DFT (PBEsol) run on individual P atom on the (10-10) surface of Ru (remark: not checked against measurements) finished: Eb of the adatom relative to the free atom (negative = bound) = -6.562 eV
DFT (PBEsol) run on individual Hf atom on the (111) surface of Pt (remark: the same calculation in r2SCAN+rVV10 missed its lab check on metal adatoms) finished: Eb of the adatom relative to the free atom (negative = bound) = -8.652 eV
RPBE run on individual Cl atom on the (110) surface of Cu (remark: not checked against measurements) finished: Eb of the adatom relative to the free atom (negative = bound) = -3.200 eV
r²SCAN+rVV10 run on single Ni adatom on uncoated ZrN(100) (remark: this method missed its lab check on metal adatoms; the program warned about an electronic state) finished: Eb of the adatom relative to the free atom (negative = bound) = -3.320 eV
RPBE run on individual Co adatom on the TiN(111) slab whose next-layer N sites are saturated with adsorbed NH (remark: the same calculation in r2SCAN+rVV10 missed its lab check on metal adatoms; the adatom is metastable, as it's lower once it enters or rearranges the surface; it has partly or wholly broken a bond of the surface; an idealized termination) finished: Eb of the adatom relative to the free atom (negative = bound) = -2.441 eV
RPBE run on individual F atom on the (211) surface of W (remark: not checked against measurements) finished: Eb of the adatom relative to the free atom (negative = bound) = -5.465 eV
DFT (PBEsol) run on isolated gold adatom on the (0001) surface of titanium subjected to 1.5% tensile biaxial strain (remark: the same calculation in r2SCAN+rVV10 missed its lab check on metal adatoms) finished: Eb of the adatom relative to the free atom (negative = bound) = -4.688 eV
DFT (PBEsol) run on adsorbed Co monomer on a pseudomorphic Rh double layer on Ir(111) (remark: the same calculation in r2SCAN+rVV10 missed its lab check on metal adatoms; the added element's arrangement is assumed) finished: Eb of the adatom relative to the free atom (negative = bound) = -4.647 eV
RPBE run on isolated W adatom on Al(111) whose top layer contains Zn at a fraction of 1/4 (remark: the same calculation in r2SCAN+rVV10 missed its lab check on metal adatoms; the adatom is metastable, as it's lower once it enters or rearranges the surface; the adatom is partly embedded, or the surface buckles under it; functionals disagree on its spin; the added element's arrangement is assumed) finished: Eb of the adatom relative to the free atom (negative = bound) = -4.314 eV
rev-vdW-DF2 run on single Re adatom on uncoated MgO(100) (remark: the same calculation in r2SCAN+rVV10 missed its lab check on metal adatoms) finished: Eb of the adatom relative to the free atom (negative = bound) = -0.953 eV
r²SCAN+rVV10 run on individual Ni atom on the (0001) surface of Mg (remark: this method missed its lab check on metal adatoms; the adatom is metastable, as it's lower once it enters or rearranges the surface) finished: Eb of the adatom relative to the free atom (negative = bound) = -2.881 eV
RPBE run on individual Cr atom on the (110) surface of Nb (remark: the same calculation in r2SCAN+rVV10 missed its lab check on metal adatoms) finished: Eb of the adatom relative to the free atom (negative = bound) = -2.516 eV